Simulation summary

- low-density amorphous InGaZnO4 (5.53 g/cm³), O atom (neighbours Ga at 1.88 Å (which has 4 O), Zn at 2.00 Å (4 O), Zn at 2.13 Å (4 O), In at 2.26 Å (4 O); 3.31 Å from the defect) at an O vacancy (charge +1; the missing O was bonded to 2 In and 1 Ga; nearest metals In at 1.9 Å, In at 2.2 Å, Ga at 2.9 Å, Ga at 3.2 Å and Zn at 3.2 Å): r²SCAN (remark: a learned potential made the glass; this form is never the stable one in HSE06) l = 0 component of the spin population in the atom's PAW augmentation sphere 0.006 electrons, spin-up minus spin-down p occupancy of the atom's PAW sphere 0.060 electrons